DFT results

a mean-field microkinetic model on RPBE//rev-vdW-DF2 (worse than guessing on published processes) predicts that ABC-type thermal ALD of Mo on Mo(110) (A = Mo(C6H6)(CO)3, B = O2, C = H2) (doses: 10 Pa for 2 s then 100 Pa for 10 s then 100 Pa for 10 s, with 5 s purges) (remark: this model missed its lab check; the model has no sink for the precursor's carbon, so any that stays limits growth; saturation is unsure, as dense layers rebuild the surface; unlimited, CVD-like growth from an endless supply of gas, with solid Mo2C favoured) has a net Mo growth per cycle (200 °C) of 100 atoms/nm².